Formula	Case	Functional	Remark	Result
otherwise H-terminated Si(001)-(2×1)	reaction CH3* + H* → CH4(g) (recombinative desorption) at facing atoms of two dimer rows (Ge-CH3 and Ge-H), 2.36 nm² cell	r²SCAN+rVV10	-	TS distance between the C and H atoms that become bonded 1.44 angstrom; transition-state interatomic distance of the Ge–C bond broken in the reaction 2.53 angstrom; transition-state interatomic distance of the Ge–H bond broken in the reaction 1.79 angstrom; lower bound on the imaginary frequency of the transition state 1039 1/cm
bare Ru(0001)	reaction Hf(OiPr)4 → C12H27HfO4* + H* (by C-H scission; Hf(OiPr)4 = tetraisopropoxohafnium), 1.57 nm² cell	r²SCAN+rVV10	-	C–H separation at the saddle point for the bond that breaks 1.48 angstrom; lower bound on the imaginary frequency of the transition state 867 1/cm; ZPE correction to the transition-state energy, relative to the separated reactants -0.21 eV
H-covered diamond(111)	reaction CH3(g) + H* → CH4(g) (abstraction by a radical) at a surface C atom, 0.88 nm² cell	r²SCAN+rVV10	-	TS distance between the C and H atoms that become bonded 1.44 angstrom; transition-state interatomic distance of the C–H bond broken in the reaction 1.30 angstrom; lower bound on the imaginary frequency of the transition state 1417 1/cm
H-covered (0001) surface of GaN	reaction Ga(CH3)3(g) + H* → Ga(CH3)2* + CH4(g) (exchange with a surface group; the molecule's C atom bonds to the surface group's H atom, and the rest of the molecule stays on the surface) at a surface Ga atom, H on three top atoms in four, 1.05 nm² cell	r²SCAN+rVV10	other bonds change too	TS distance between the C and H atoms that become bonded 1.31 angstrom; transition-state interatomic distance of the Ga–C bond broken in the reaction 2.22 angstrom; transition-state interatomic distance of the Ga–H bond broken in the reaction 2.07 angstrom; lower bound on the imaginary frequency of the transition state 884 1/cm
clean W(110)	reaction LaCp3 → C15H14La* + H* (by C-H scission; LaCp3 = tris(cyclopentadienyl)lanthanum), 1.13 nm² cell	r²SCAN+rVV10	crowded by its periodic images	C–H separation at the saddle point for the bond that breaks 1.45 angstrom; lower bound on the imaginary frequency of the transition state 910 1/cm; ZPE correction to the transition-state energy, relative to the separated reactants -0.28 eV
bare Mo(110)	reaction AcOH → C2H3O2* + H* (by C-H scission; AcOH = acetic acid), 1.12 nm² cell	r²SCAN+rVV10	-	C–H separation at the saddle point for the bond that breaks 1.53 angstrom; lower bound on the imaginary frequency of the transition state 1035 1/cm
clean Cu(111)	reaction Hf(OtBu)4 → C16H35HfO4* + H* (by C-H scission; Hf(OtBu)4 = tetrakis(tert-butoxo)hafnium), 1.48 nm² cell	r²SCAN+rVV10	-	C–H separation at the saddle point for the bond that breaks 1.75 angstrom; lower bound on the imaginary frequency of the transition state 904 1/cm
Al-substituted GaN(0001) (one Al at the closest equivalent top-layer position with no bond to the reaction site, surface otherwise H-covered)	reaction CH3* + H* → CH4(g) (recombinative desorption) at two neighbouring top atoms (Ga-CH3 and Ga-H), H on three top atoms in four, 1.05 nm² cell	r²SCAN+rVV10	-	TS distance between the C and H atoms that become bonded 1.35 angstrom; transition-state interatomic distance of the Ga–C bond broken in the reaction 2.19 angstrom; transition-state interatomic distance of the Ga–H bond broken in the reaction 1.96 angstrom; lower bound on the imaginary frequency of the transition state 1058 1/cm
bare TiN(100) surface	reaction toluidine → C7H8N* + H* (by C-H scission, on the surface's metal atoms; toluidine = p-toluidine), 1.16 nm² cell	r²SCAN+rVV10	-	C–H separation at the saddle point for the bond that breaks 1.63 angstrom; lower bound on the imaginary frequency of the transition state 827 1/cm; ZPE correction to the transition-state energy, relative to the separated reactants -0.16 eV
Si(100)-2×1 with the dangling bond of every dimer atom saturated by one Cl	etch step (*Si)2CCl2 + HCl(g) → (*Si)CHCl2 + *SiCl (HCl breaking the C-Si back bond; once the site has reacted with 1 Cl2; C in place of the reacting Si atom), 1.18 nm² cell	r²SCAN+rVV10	includes the strain of a crowded layer	C-H distance at the transition state (a bond that the reaction forms) 1.47 Å; Si-Cl distance at the transition state (a bond that the reaction forms) 2.78 Å; hydrogen–chlorine separation in the transition state for the bond that breaks 1.58 angstrom; carbon–silicon separation in the transition state for the bond that breaks 2.56 angstrom; lower bound on the imaginary frequency of the transition state 1122 1/cm